DFT results

TASK run on an O vacancy near the interface of amorphous ZrO2 on amorphous Al2O3, 0.3 Å into the amorphous Al2O3 from interface 2, at a site bonded to 1 Al + 2 Zr (remark: one site in one model; the defect moves or rebonds away from this site; not converged with the cell's size; a lower structure may be missing; the same calculation in HSE06 missed its lab check) finished: transition level above valence band of amorphous ZrO2 (+2/0) = 4.45 eV
hybrid DFT (HSE06) run on an O vacancy near the interface of amorphous ZrO2 on amorphous SiO2, 2.7 Å into the amorphous ZrO2 from interface 1, at a site bonded to 3 Zr (remark: one site in one model; the glass itself may hold the carrier; includes a wider rearrangement of the stack; not converged with the cell's size; this method missed its lab check) finished: transition level above valence band of amorphous ZrO2 (+1/0) = 4.66 eV, transition level below conduction band of amorphous ZrO2 (+1/0) = 0.40 eV, transition level above valence band of amorphous SiO2 (+1/0) = 5.39 eV, transition level below conduction band of amorphous SiO2 (+1/0) = 2.08 eV